In the lab, Sn3N4 (γ, spinel, Fd-3m) shows a Vickers hardness of 11 GPa. PET-OMAD-S+D3(BJ) (machine-learned potential) gives Sn3N4 in I-43d a hardness (Vickers, empirical estimate) of 3.850 GPa.
revTPSS predicts that In5Cl9 in R-3c (at 1.5 GPa) has a computed minimum vertical band gap of 2.631 eV.
PET-OMAD-S (machine-learned potential) predicts that GeTi3O8 in Pmmm has a mean atomic volume of 10.1 Å³/atom.
GGA-PBE predicts that Pt3Pd5 in Cmm2 (+2% (001) biaxial strain) has a density of states within about 0.2 eV of the Fermi energy of 1.960 states/eV per atom.
GGA-PBEsol gives HfNbIr2O8 in C2/m (uniaxial strain ε = +1% along [001]) a mean atomic volume of 11.3 Å³/atom.
GGA-PBE gives Ba2InTaO6 in P4/mmm (remark: doubtful) a me* of 0.44 m_e.
AM05 predicts that RhNiAl2 in P4/mmm (remark: doubtful: it includes the strain energy of another functional's geometry) has a formation energy of -0.86 eV/atom.
rSCAN predicts that ordered Mg0.5Zn0.5Se in P3m1 has a mean atomic volume of 24.4 Å³/atom.
SevenNet-l3i5 (machine-learned potential) predicts that ordered PtGe0.25Si0.75 in Pmn21 has a formation energy of -0.63 eV/atom.
SevenNet-l3i5+D3(BJ) (machine-learned potential) predicts that Hf2PtNiGe2 in P-4m2 has a K0 of 165 GPa.
GGA-PBEsol predicts that CaC6 in Pm-3m has a formation energy of 1.91 eV/atom.
GGA-PBE predicts that ordered Ga0.75Al0.25 in I4/mmm (at a pressure of 8 GPa) has a lattice parameter a of 4.047 Å, a unit-cell parameter c of 8.009 Å, a volumetric mass density of 5.979 g/cm3, a mean nearest-neighbour distance of 2.847 Å, a smallest first-neighbour distance of aluminum of 2.847 Å and a maximum first-shell Al–neighbour separation r_max of 2.862 Å.
PW91 predicts that ScCu2 in I4/mmm has a mean atomic volume of 14.9 Å³/atom.
GGA-PBE predicts that ScCr4Mn in P-3m1 has a maximum local spin moment of 2.750 μ_B.
vdW-DF2 predicts that Sr2Hf2SiCl5 in Immm (remark: doubtful) has a density of states within about 0.2 eV of the Fermi energy of 0.330 states/eV per atom.
SevenNet-l3i5 (machine-learned potential) gives Fe4SeTe3 in P4mm (remark: doubtful: it includes the strain energy of another functional's geometry) a formation energy of -0.13 eV/atom.
GGA-PBEsol gives RuCoPtNi in Pmmm (remark: not the ground state) a formation energy of 0.10 eV/atom.
GGA-PBEsol predicts that InH2F in P4/mmm (-1% (001) biaxial strain) has a lattice strain Δd/d0 of the (001) planes of 0.085 %.
GGA-PBE gives BaHgF4 in R-3m a computed minimum vertical band gap of 2.505 eV.
optB88-vdW gives WVS3Se in P3m1 (+1.6% biaxial strain in the (0001) plane) a net magnetic moment μ of 0.14 μB per atom.
Stillinger-Weber (force field) predicts that ordered Cd0.25Zn0.75S0.875Se0.125 in Cm (+0.75% (010) biaxial strain) has a mean atomic volume of 21.6 Å³/atom.
GGA-PBEsol gives ordered BeZn0.5Cd0.5O2 in Pm (uniaxial strain ε = -0.5% along [100]) a strain energy per atom of 0.188 meV/atom and a tension-positive uniaxial stress of -0.872 GPa.
In experiments on unstrained SiC (alpha, wurtzite, P63mc), the hole mass is 1 m_e (300 K). DFT-LDA predicts that 24R-SiC in R3m (+1% biaxial strain in the (0001) plane) has a directionally averaged hole effective mass (harmonic mean) of 0.636 m_e.
GLLB-SC gives Al4P3As in Amm2 (+2% biaxial strain in the (001) plane) a directionally averaged hole effective mass (harmonic mean) of 0.346 m_e.
GGA-PBEsol gives Ir2NiGe2Si in P3m1 a formation energy of -0.16 eV/atom.
GGA-PBEsol predicts that AgSn in P3m1 (remark: doubtful) has a density of states within about 0.2 eV of the Fermi energy of 0.443 states/eV per atom and a Fermi velocity averaged over the Fermi surface of 8.429 10⁵ m/s.
r2SCAN+rVV10 predicts that ordered W0.5Mo0.5Te2 in P-6m2 (remark: doubtful: it includes the strain energy of another functional's geometry) has a formation energy of -0.18 eV/atom.
r2SCAN meta-GGA predicts that AgCu3Ni2Sn2 in Amm2 (+3% (010) biaxial strain) has a density of states within about 0.2 eV of the Fermi energy of 0.448 states/eV per atom.
PBE0 gives ordered Sr0.5Ca0.5TiO3 in Cmcm (+1% (001) biaxial strain) a computed Eg of 4.18 eV.
GFN1-xTB (tight binding) predicts that ordered Ga0.4Al0.6P0.6As0.4 in Cm (remark: without LO-TO splitting) has an ω_max(Γ) of 394 cm^-1.
PET-OMAD-S (machine-learned potential) predicts that Y3Si2Br in P-3m1 has a formation energy of -0.98 eV/atom.
PET-MAD-S 1.6 (machine-learned potential) gives Ga3Al2InN3P3 in P31m (+3% (11-20) biaxial strain) a strain energy per atom of 20.63 meV/atom and an average in-plane stress (tensile positive) of 6.626 GPa.